orthorhombic MgWMo2Se6 (space group Cmcm) was studied in r2SCAN+rVV10, where its energy of formation equals -0.55 eV/atom.
Within r2SCAN+rVV10, monoclinic Cu3HgS8 (space group C2/m) is found to have an energy of formation of -0.15 eV/atom.
tetragonal CaMnTe2 (space group P4/nmm) was studied in r²SCAN, where its energy of formation equals -1.20 eV/atom.
trigonal Ta2Zn4N (space group P3) was studied in GGA-PBEsol, where its energy of formation equals -0.39 eV/atom.
orthorhombic NiHf2O6 (space group P2_12_12_1) was studied in r2SCAN+U, where its energy of formation equals -2.76 eV/atom.
SiCO4 (space group I-4m2) was studied in r2SCAN+rVV10, where its energy of formation equals -2.01 eV/atom.
Within r²SCAN, Cu3ScO6 (space group P21/c) is found to have an energy of formation of -1.43 eV/atom.
rhombohedral Rb7TlGe8Te12 (space group R3) (without spin polarization) was studied in r2SCAN+rVV10, where its energy of formation equals -0.51 eV/atom.
monoclinic La4CuP4O (space group P2/m) was studied in r2SCAN+rVV10, where its energy of formation equals -1.75 eV/atom.
orthorhombic Y2Zn2O5 (space group Pca2_1) was studied in r²SCAN, where its energy of formation equals -2.80 eV/atom.
Within r²SCAN, Th4NiBC2 (space group Amm2) is found to have an energy of formation of -0.36 eV/atom.
ScCr2Zn (space group P4/nmm) was studied in r²SCAN, where its energy of formation equals -0.10 eV/atom.
orthorhombic FeCoGe2 (space group Cmmm) was studied in r²SCAN, where its energy of formation equals 0.01 eV/atom.
Within r²SCAN, monoclinic MgCuZn3 (space group Cm) is found to have an energy of formation of -0.13 eV/atom.
Within r²SCAN, KCd5 (space group P6/mmm) (no spin) is found to have an energy of formation of -0.09 eV/atom.
tetragonal Na2SrSnSe4 (space group I-42m) was studied in r2SCAN+rVV10, where its energy of formation equals -1.26 eV/atom.
monoclinic BNO4 (space group Cc) was studied in r2SCAN+rVV10, where its energy of formation equals -1.16 eV/atom.
Within r²SCAN, orthorhombic Mn2PtAl (space group Cmcm) is found to have an energy of formation of -0.63 eV/atom.
Within r²SCAN, monoclinic TiTa3N6 (space group Cm) is found to have an energy of formation of -1.35 eV/atom.
Within HSE, Na2CuO2 (space group Cmc21) is found to have an energy of formation of -1.11 eV/atom.
Within r²SCAN, ScW (space group R-3m) is found to have an energy of formation of 0.20 eV/atom.
trigonal FeIr3Al2 (space group P-3m1) was studied in r²SCAN, where its energy of formation equals -0.75 eV/atom.
Within r²SCAN, orthorhombic Sr2Sc2O5 (space group Pmma) (without spin polarization) is found to have an energy of formation of -3.41 eV/atom.
orthorhombic SrMgIn (space group Pnma) (without spin polarization) was studied in r²SCAN, where its energy of formation equals -0.42 eV/atom.
ScMnSi (space group Pnma) was studied in r²SCAN, where its energy of formation equals -0.68 eV/atom.
Within r²SCAN, triclinic CaSc5Mn3 (space group P-1) is found to have an energy of formation of -0.01 eV/atom.
Within r²SCAN, monoclinic Ru2Cu4Si (space group Cm) is found to have an energy of formation of -0.14 eV/atom.
Within r²SCAN, rhombohedral Zr3N2 (space group R-3c) is found to have an energy of formation of -1.58 eV/atom.
tetragonal BeB2O4 (space group I-4) was studied in r²SCAN, where its energy of formation equals -2.64 eV/atom.
Within r²SCAN, Ca3ScAlSb4 (space group R3c) (no spin) is found to have an energy of formation of -0.99 eV/atom.
monoclinic SiO2 (space group C2/m) was studied in r2SCAN+U+rVV10, where its energy of formation equals -3.06 eV/atom. Measurements on SiO2 (α-quartz) find a formation enthalpy of -910.7 kJ/mol (298 K, assessed for consistency with phase equilibria).
Be2B6O11 (space group P-1) was studied in GGA-PBEsol, where its energy of formation equals -2.54 eV/atom.